* amorphous SiO2 with a free OH density of 1.4 nm⁻², etch step (*O)3SiF + HF(g) + NH3(g) → (*O)2SiF2 + *OH + NH3(g) (HF breaking the Si-O back bond, with NH3 as the proton's relay), at the Si that starts bonded to F at 1.58, O at 1.62, O at 1.64 and O at 1.66 Å, whose 1.66 Å bond breaks, 1.45 nm² cell: r2SCAN+rVV10 (remark: one patch of a glass that a learned potential made; one site of one small amorphous model; the saddle covers only a later part of the step; the surface is metastable, as it has a lower form) Si-F distance at the transition state (a bond that the reaction forms) 1.64 Å, N-H distance at the transition state (a bond that the reaction forms) 1.02 Å, O-H distance at the transition state (a bond that the reaction forms) 1.50 Å, F-H distance at the transition state (a bond that the reaction breaks) 2.29 Å, N-H distance at the transition state (a bond that the reaction breaks) 1.11 Å, Si-O distance at the transition state (a bond that the reaction breaks) 2.05 Å